Calculations on Na2 S1 Se3 Sn1 Zn1 (space group Cm, monoclinic) with DFT-PBEsol (remark: doubtful: the gap is so narrow that the bands may be inverted) yield a hole conductivity effective mass (directional harmonic mean) of 0.879 m_0.

Calculations on Ga2 La1 Lu1 O6 (space group R32, rhombohedral) with DFT-PBEsol (remark: doubtful) yield a hole conductivity effective mass (directional harmonic mean) of 1.702 m_0.

Calculations on Au2 Ca1 Ge1 S2 Se2 (space group C2, monoclinic) with DFT-r2SCAN yield a hole conductivity effective mass (directional harmonic mean) of 0.660 m_0.

Calculations on Cs3TcO4 (space group I-42m) with DFT-r2SCAN (remark: doubtful) yield a hole conductivity effective mass (directional harmonic mean) of 4.339 m_0.

Calculations on Be3 Cd1 Se3 Te3 Zn2 (space group P31m, trigonal) with MS1 yield a hole conductivity effective mass (directional harmonic mean) of 0.353 m_0 and an alloy formation enthalpy from the P3m1 parent compounds BeCdSeTe and BeZnSeTe of -1.775 meV/atom.

With AM05, we obtain for ordered Sn<sub>0.5</sub>Si<sub>0.5</sub>O<sub>2</sub> (space group C222<sub>1</sub>, orthorhombic) a hole conductivity effective mass (directional harmonic mean) of 3.457 m_0.

With GLLB-SC, we obtain for As1 Cl1 Te1 (space group P3m1, trigonal) a hole conductivity effective mass (directional harmonic mean) of 0.823 m_0.

With r2SCAN+rVV10, we obtain for O3 Pd1 Te1 (space group P2<sub>1</sub>/m, monoclinic) a hole conductivity effective mass (directional harmonic mean) of 1.546 m_0.

With DFT (LDA), we obtain for Rb2HgGeSe4 (space group I-42m) a hole conductivity effective mass (directional harmonic mean) of 0.621 m_0.

With DFT-r2SCAN, we obtain for C6 N6 Na1 Pt1 Rb1 (space group P312, trigonal) (remark: doubtful) a hole conductivity effective mass (directional harmonic mean) of 3.904 m_0.

Calculations on a sheet of copper(II) sulfate (space group P2<sub>1</sub>/m, monoclinic) (1L nanosheet) with rVV10 (remark: not the ground state; doubtful) yield a hole conductivity effective mass (directional harmonic mean) of 2.573 m_0.

With DFT-r2SCAN, we obtain for La1 Se1 Te1 Tl1 (space group R3m, rhombohedral) a hole conductivity effective mass (directional harmonic mean) of 0.327 m_0.

Calculations on Al3Ga2N3As2 (space group C2) with DFT (LDA) (remark: doubtful) yield a hole conductivity effective mass (directional harmonic mean) of 2.234 m_0.

Calculations on lithium zinc phosphate (space group I-4, tetragonal) with DFT-r2SCAN yield a hole conductivity effective mass (directional harmonic mean) of 2.794 m_0.

Calculations on Pt1 S6 Sn2 (space group C2/m, monoclinic) with HSE12 (remark: doubtful) yield a hole conductivity effective mass (directional harmonic mean) of 1.075 m_0.

Calculations on ordered Cs<sub>0.5</sub>Rb<sub>0.5</sub>Ag<sub>3</sub>S<sub>2</sub> (space group C2/m, monoclinic) with mBEEF yield a hole conductivity effective mass (directional harmonic mean) of 0.711 m_0.

Calculations on ordered W<sub>0.5</sub>Mo<sub>0.5</sub>S<sub>1.5</sub>Se<sub>0.5</sub> (space group Pm, monoclinic) with r2SCAN+rVV10 yield a hole conductivity effective mass (directional harmonic mean) of 0.741 m_0.

With r2SCAN+D3(BJ), we obtain for ordered W<sub>0.75</sub>Mo<sub>0.25</sub>S<sub>2</sub> (space group Pm, monoclinic) a hole conductivity effective mass (directional harmonic mean) of 0.661 m_0.

Calculations on Al3 B1 Ga1 In1 P6 (space group Cm, monoclinic) with DFT-r2SCAN yield a hole conductivity effective mass (directional harmonic mean) of 0.314 m_0 and an alloy formation enthalpy from the Cm parent compounds InGa<sub>4</sub>BP<sub>6</sub> and InAl<sub>4</sub>BP<sub>6</sub> of 0.867 meV/atom.

With r2SCAN+rVV10, we obtain for H6 Ni1 Sr1 (space group R-3m, rhombohedral) a hole conductivity effective mass (directional harmonic mean) of 0.518 m_0.

Calculations on In2PAs (space group Pmc21) with DFT-HSE06 yield a hole conductivity effective mass (directional harmonic mean) of 0.170 m_0.

Calculations on Bi1 Cu1 S3 Sr1 (space group P2<sub>1</sub>/m, monoclinic) with DFT-r2SCAN (remark: doubtful) yield a hole conductivity effective mass (directional harmonic mean) of 1.489 m_0.

With r2SCAN-L, we obtain for Ra2ScSbO6 (space group Fm-3m) (remark: doubtful) a hole conductivity effective mass (directional harmonic mean) of 1.405 m_0.

Calculations on Hf2 O12 Y4 Zr1 (space group P1, triclinic) with DFT-PBEsol (remark: doubtful) yield a hole conductivity effective mass (directional harmonic mean) of 1.915 m_0.